Simulation summary

r²SCAN predicts that the (001) surface of LiPtZn3 in Cmcm has an electron work function of 4.04 eV.